{"formula": "SiGe", "sg": "R3m", "case": "C substituting for Ge (next to 1 Ge and 3 Si), 25% C", "xc": "GFN1-xTB (tight binding)", "calculated gap between filled and empty levels [eV]": 0.000}
{"formula": "α-PtTi (100)", "case": "6.9 Å film", "xc": "PBEsol", "density of states within about 0.2 eV of the Fermi level [states/eV per atom]": 1.220}
{"formula": "CdS3Zn2", "sg": "P3m1, no. 156", "xc": "PBE", "lattice constant a [Å]": 3.954, "lattice constant c [Å]": 19.59}
{"formula": "ordered MoS0.5Se1.5", "sg": "P3m1, no. 156", "case": "point defect Sc_Mo (next to 6 Se), 1 in 8", "xc": "PBE+D3(BJ)", "remark": "doubtful", "net spin moment of the cell [μB]": 0.146, "largest spin moment on one atom [μB]": 0.022}
{"formula": "Zn3CdTe2Se2", "sg": "Cmm2", "xc": "r²SCAN", "mean electron effective mass [electron masses]": 0.11}
{"formula": "BaMn2P2", "sg": "I4/mmm, no. 139", "case": "point defect Se_P, 1 in 10", "xc": "PBEsol", "lattice constant a [Å]": 3.753, "lattice constant c [Å]": 12.67, "mean distance from the doped site to its 4 nearest neighbours [Å]": 2.343, "change in volume per atom [%]": 0.663}
{"formula": "zinc germanium dinitride (ZnGeN2)", "sg": "R3m, no. 160", "case": "point defect C_N (next to 1 Ge and 3 Zn), under -0.8% of biaxial strain in the (0001) plane (on the ordered crystal's own axes), 1 in 14", "xc": "PBEsol", "substitution energy [eV]": 3.00}
{"formula": "Ba2LaNbO6", "sg": "C2/m", "case": "(010) surface, 12.1 Å film", "xc": "PBE", "ionization potential [eV]": 4.70}
{"formula": "4H-germanium (0001)", "case": "20.0 Å film, hydrogen-capped", "xc": "LDA", "ionization potential [eV]": 3.76}
{"formula": "Al2GaN3", "sg": "P3m1, no. 156", "case": "neutral point defect V_Al (site 1 of 2), 24-atom cell", "xc": "PBE0", "remark": "doubtful: the moment doesn't fit the electron count, so bands are partly filled on this k-mesh", "calculated gap between filled and empty levels [eV]": 0.000, "net spin moment of the cell [μB]": 1.5, "largest spin moment on one atom [μB]": 0.536}
{"formula": "silver tetrachloroaluminate (AgAlCl4)", "sg": "C2/m, no. 12", "case": "2D sheet, 4 layers", "xc": "PBE+D3(BJ)", "ionization potential [eV]": 6.47}
{"formula": "C2K2Pt (11-20)", "sg": "P-3m1, no. 164", "case": "7.6 Å film", "xc": "r²SCAN", "ionization potential [eV]": 2.62}
{"formula": "PtSSe", "sg": "P3m1", "case": "Al substituting for Pt (next to 6 Se), 1 in 8", "xc": "HSE06", "calculated widest gap near the Fermi level [eV]": 0.328, "calculated gap between filled and empty levels [eV]": 0.000}
{"formula": "type-VIII clathrate elemental silicon", "case": "point defect P_Si (site 2 of 4), 4.35% P", "xc": "PBEsol", "remark": "doubtful", "net spin moment of the cell [μB]": 0.481, "largest spin moment on one atom [μB]": 0.013}
{"formula": "ordered Hf0.75Zr0.25SSe", "sg": "P3m1, no. 156", "case": "point defect P_S (next to 3 Hf), 1 in 12", "xc": "PBE+D3(BJ)", "lattice constant a [Å]": 7.310, "lattice constant c [Å]": 5.888, "mean distance from the doped site to its 3 nearest neighbours [Å]": 2.528, "change in volume per atom [%]": -1.102}
{"formula": "TeSe", "sg": "P4/mmm", "xc": "PET-OMAD-S (machine-learned potential)", "volume [Å³ per atom]": 26.2}